First-principles data

* Si3Ge (P-4m2) with Bi on 2.08% of the Ge sites (2.5×10²⁰ cm⁻³), ordered alloy, periodic array of neutral dopants, at the undoped r2SCAN lattice, no spin-orbit coupling: r²SCAN (remark: the same calculation in HSE06 missed its lab check) optical mass m$_{opt}$ of the unperturbed host bands filled to the same electron concentration 0.435 mₑ, rigid-band unscreened plasma energy of the pristine host at equal electron density 0.892 eV